Simulation summary

double perovskite Sr₂AlTaO₆ (#225)
functional: HSE
average volume per atom: 11.8 Å³/atom